With r2SCAN+rVV10, we obtain for a bilayer of GaSe-type Ga2SeTe (Te-Ga-Ga-Se from the bottom) on SnSe2 in AbC BccB stacking (sites labeled bottom to top, uppercase for anions and lowercase for cations, strained to the same lattice parameter) (remark: not checked against measurements; rough, as the gap is nearly or fully closed) an energy relative to AbC AbbA stacking of 1.66 meV per unit cell, a van der Waals gap (distance between facing atomic planes) of 3.355 angstrom, a potential step ΔV (upper minus lower vacuum) of -120.0 mV, a wavenumber of the rigid-layer shear mode of 13.7 cm⁻¹, a wavenumber of the rigid-layer breathing mode of 24.4 cm⁻¹ and an interlayer charge transfer (electrons moved from the lower to the upper layer) of -6.77 ×10¹² cm⁻².
Calculations on a bilayer of GaSe-type Ga2SSe (Se-Ga-Ga-S from the bottom) on HfS2 with its upper layer shifted 5/12 of the cell's long diagonal from AbC CaaC stacking (bottom-to-top lettering, capital letters mark anions, one common strained lattice for all layers, AbC AbbA registry at 1/3) with r2SCAN+rVV10 (remark: not checked against measurements) yield an energy relative to AbC AbbA stacking of 8.60 meV per unit cell, a van der Waals gap (distance between facing atomic planes) of 3.226 angstrom and a potential step ΔV (upper minus lower vacuum) of -165.2 mV.